Task: estimate the HSE06-D3(BJ)//r²SCAN+rVV10 result for the reaction OH* + MeOH → OMe* + H2O (surface group's replacement) on hydroxylated hexagonal La₂O₃(0001) (10.0 OH nm⁻²) (lateral cell area of 1.20 nm²) (remark: not checked against measurements).
Answer: adsorption energy before reaction (negative if bound) -1.08 eV, reaction energy (from the separated reactants to the separated products) -0.13 eV, reaction energy (from the separated reactants to the adsorbed products, before desorption) -0.50 eV and desorption energy of the gaseous product 0.37 eV

Q: What does TASK on r²SCAN+rVV10 geometries give for a wurtzite Al₀.₆₇Sc₀.₃₃N(0001) thin-film capacitor with its top and bottom Pt(111) electrodes shorted together (8 cation planes thick, ordered alloy with zigzag chains of the rarer cation, fcc Pt strained to fit the film, abrupt single-domain model, with 1 N removed and 1 O added for each outermost cation at its top interface, polarized toward the top interface) (remark: not checked against measurements; a band edge is near the Fermi level in r2SCAN+rVV10, so carriers may spill into the film)?
A: The shift of the top interface's electron barrier from the stoichiometric interface's is -2.61 eV.

Task: estimate the PBE0-D3(BJ) on r²SCAN+rVV10 geometries result for the reaction Na-O + NH3 → Na-NH2 + H-O of one molecule with one Na-O bond in Na₂Si₂O₅ with an amorphous structure (min. found across such bonds) (remark: the same calculation in r2SCAN+rVV10 missed its lab check on reaction energies; a learned potential made the glass; the search is unsure in glasses with a metal; includes a lasting rearrangement of the glass).
Answer: reaction energy (from the free gas and the empty glass, negative if favourable) 0.17 eV

Q: What does r²SCAN ΔSCF on r²SCAN+rVV10 geometries give for a Ga atom (in C2H6Ga; bonded to 2 C, and to 2 O of the surface) of reacted GaMe3 (split into C2H6Ga (on O) and CH3 (on Al)) on bare amorphous Al2O3 (coverage 0.90 per nm²) (remark: not checked against measurements; one small patch, and a learned potential made the glass; other products may be lower)?
A: The core-level Ga 2p3/2 binding-energy shift (relative to Ga bonded to 3 C in gaseous GaMe3) is -0.26 eV, the initial-state part of the Ga 2p3/2 shift (relative to Ga bonded to 3 C in gaseous GaMe3) is 0.54 eV and the final-state (screening) part of the Ga 2p3/2 shift (relative to Ga bonded to 3 C in gaseous GaMe3) is -0.80 eV.

Q: What does r²SCAN on HSE06 geometries give for a substitutional zirconium impurity at the aluminum site in w-AlN (charge -1, spin 1, about C3v symmetry, nucleus: Al with 4 N at 1.86 to 1.93 Å, 2.84 Å from the atom with the most spin, mean of 3 alike)?
A: The quadrupole coupling eQVzz/h of ²⁷Al is 1.33 MHz and the net spin on the atom (in its Voronoi cell) is 0.072 electrons.

Q: What does r2SCAN give for an O atom (bonded to 1 In and 2 Ga; 3.05 Å from the defect) at interstitial H (charge +1; as a hydroxyl; nearest metals Ga at 2.5 Å, In at 2.6 Å, Ga at 2.6 Å, Ga at 2.7 Å and In at 2.8 Å) in amorphous In-Ga oxide (In:Ga = 1:1) (remark: such values missed their lab check; a learned potential made the glass; includes a lasting rearrangement of the glass)?
A: The quadrupole coupling C_Q of ¹⁷O is 5.79 MHz and the field-gradient asymmetry η is 0.34.

Task: estimate the LAK result for an O vacancy in a TiN(001)/amorphous Al₂O₃/TiN(001) stack (in a-Al₂O₃, 8.7 Å from the outermost atomic plane of the electrode at interface 2, coordinated by 3 Al, 8.6×10¹³ cm⁻²) (remark: one site in one model; not checked against measurements).
Answer: scavenging energy to move this site's O into the electrode (negative if favourable) (on an inner site of the electrode's N, which is pushed towards the interface or into it) 6.22 eV

Q: What does DD-PBE0 on HSE06 geometries give for a missing oxygen atom adjacent to a substitutional gallium impurity at the magnesium site in rock-salt MgO (charge 0, spin 1/2, about C4v symmetry, nucleus: O with 6 Mg at 2.10 to 2.12 Å, 3.5 Å from the atom with the most spin, mean of 4 alike)?
A: The isotropic ¹⁷O hyperfine coupling a is -4.48 MHz, the axial ¹⁷O hyperfine coupling b (A∥ = a + 2b) is -0.92 MHz, the quadrupole coupling eQVzz/h of ¹⁷O is -0.36 MHz and the net spin on the atom (in its Voronoi cell) is 0.006 electrons.

Task: estimate the LAK on r²SCAN geometries result for an O atom (bonded to 1 In and 2 Ga; 3.21 Å from the defect) at interstitial H (charge +1; as a hydroxyl; nearest metals Ga at 2.3 Å, Ga at 2.6 Å, In at 2.7 Å, Ga at 2.8 Å and In at 3.0 Å) in a-InGaZnO (In:Ga:Zn = 1:2:1) (remark: such values missed their lab check; a learned potential made the glass).
Answer: quadrupole coupling C_Q of ¹⁷O 3.97 MHz

Q: What does r²SCAN+rVV10 give for the band of the symmetric Si-C stretch of CH3 bonded to Si (mixed with the Si-O stretch of O bonded to C and Si; motion of the slab's own bonds; one mode per cell) at the reacting site after the step O-H* + SiMe3(OMe) → O-SiMe2(OMe)* + CH4 on α-cristobalite SiO₂(101) with a single-silanol density of 4.9 nm⁻² (A_cell = 1.6 nm²) (remark: the product may have lower forms)?
A: The mean length of the stretching bonds is 1.845 Å and the Cartesian force constant between the bond's two atoms (along the bond) is 16.2 eV/Å².

Task: estimate the PBEsol on r²SCAN geometries result for osmium diffusion by exchange with a vacancy in B₂Zr (No. 191) (substituting for Zr, as a complex with a vacant Zr site) (remark: not checked against measurements; may not be converged with the cell's size).
Answer: solute-vacancy binding energy (positive if they attract) 0.87 eV

Q: What does r2SCAN give for a missing oxygen atom adjacent to a substitutional nitrogen impurity at the oxygen site in m-HfO₂ (3-fold Hf-coordinated O site (mean distance 2.08 Å) and 3-fold Hf-coordinated O site (mean distance 2.08 Å), total magnetic moment 0 μB for q = +3 and 1 μB for q = +2, metastable configuration for q = +2) (remark: one charge is never the lowest (negative U); such barriers missed their lab check, and real ones can be far lower)?
A: The Marcus capture barrier (electron capture at charge +3) is 0.06 eV.

Task: estimate the r²SCAN+rVV10 result for a regular Si-N bond at the nitrogen-treated SiO₂/4H-SiC interface, polar faces (1.2 Å into the 4H-SiC from interface 2, the C face, (000-1), of 4H-SiC against nitrided SiO2, total charge 0, reaction: among the atoms of Si-N + H2O, a step that breaks O-H and forms N-H and Si-O) (remark: one path at one site in one model; not checked against measurements).
Answer: reaction energy (final less initial state) 0.15 eV

Task: estimate the r²SCAN+rVV10 on rescaled r²SCAN geometries result for chlorine diffusing interstitially in AlCTa₂ (No. 194) (remark: not checked against measurements).
Answer: migration barrier for diffusion in three dimensions (without zero-point energy) 6.56 eV and migration barrier for diffusion in three dimensions (with zero-point energy from r2SCAN) 6.56 eV

Task: estimate the RPBE//rev-vdW-DF2 result for atomic I adsorbed on Si-terminated tetragonal MoSi2(112) precovered with 6.5 I per nm² (1.24 nm² cell) (remark: the same calculation in rev-vdW-DF2 missed its lab check on clean surfaces; the surface itself rearranges; the layer rearranges into a higher form than its reference, and a lower one may exist; the layer has a lower arrangement that the search missed).
Answer: adsorption energy (negative if bound) -0.84 eV and change in adsorption energy from the clean surface (positive if weaker) 1.49 eV

Q: What does r²SCAN+rVV10 give for a surface Ga atom (bonded to 3 N, and to F of the adsorbate; 0.1 Å below the adsorbate-free surface's top heavy atom; one of 2 alike) beside the adsorbed product of the step WF6 → WF5* + F* on bare (101̄0) face of GaN (surface concentration Γ = 1.01 nm⁻²) (remark: the product may have lower forms)?
A: The shortest bond length Ga-N is 1.82 Å, the longest bond length Ga-N is 1.94 Å and the bond length Ga-F (to the adsorbate) is 2.01 Å.